Computed values

thermal atomic layer deposition of Mo on Mo(110) using MoOCl3 and 1,3-cyclohexadiene, doses: 10 Pa for 2 s then 100 Pa for 10 s, with 5 s purges, chd: 1,3-cyclohexadiene by a mean-field microkinetic model on optB88-vdW//rev-vdW-DF2 (worse than guessing on published processes) (remark: this model missed its lab check; saturation is unsure, as dense layers rebuild the surface; no growth of Mo; that may be false, as this functional puts deposition too far uphill; the outcome rests on a by-product's vapour pressure, which is very unsure) → net growth per cycle of molybdenum at a deposition temperature of 100 °C 0.00 atoms/nm²